According to PBE, rhombohedral Cs₂TeCl₃Br₃ (No. 160) (remark: without LO-TO splitting) has a top optical phonon of 252 cm-1.
According to PET-OMat-S (machine-learned potential), tetragonal Al₄CuRu (No. 97) (remark: without LO-TO splitting) has a top optical phonon of 363 cm-1.
At the MACE-MPA-0 (machine-learned potential) level, tetragonal Ba₂AsNbO₆ (No. 123) (remark: without LO-TO splitting) shows a top optical phonon of 608 cm-1.
According to r²SCAN, tetragonal SnHfO₄ (No. 123) (remark: without LO-TO splitting) has a top optical phonon of 682 cm-1.
At the MACE-MPA-0 (machine-learned potential) level, cubic TiFeLa₂S₆ (No. 225) (remark: without LO-TO splitting) shows a top optical phonon of 335 cm-1.
According to PET-OMat-S (machine-learned potential), rhombohedral germanium telluride (ε_biax = +1.5% in the (0001) plane) (remark: without LO-TO splitting) has a top optical phonon of 141 cm-1. In experiments on unstrained GeTe (rhombohedral, R3m), the highest zone-centre phonon is 122 cm⁻¹ (A1 mode, Raman).
At the SevenNet-l3i5 (machine-learned potential) level, monoclinic ZrSi₅N₈ (No. 6) (remark: without LO-TO splitting) shows a top optical phonon of 1049 cm-1.
According to Stillinger-Weber (force field), monoclinic ZnCd₃S₃Se (No. 6) (remark: without LO-TO splitting) has a top optical phonon of 427 cm-1.